{"compound": "Hf₂La₂O₇ pyrochlore", "method": "PBE0", "highest vibrational frequency at Γ including longitudinal-transverse optical splitting [cm-1]": 762}
{"compound": "C15 LaRu₂", "space_group": "Fd3̄m", "method": "optB88-vdW", "ΔHf [eV per atom]": -0.15}